CH2C(O)CHCC adsorbed on Co(0001) | rev-vdW-DF2 | shortest bond from adsorbate C to surface Co: 1.86 Å | shortest bond from adsorbate O to surface Co: 1.93 Å | longest C-C bond length within the adsorbate: 1.48 Å | longest C-H bond length within the adsorbate: 1.10 Å | C-O bond length within the adsorbate: 1.32 Å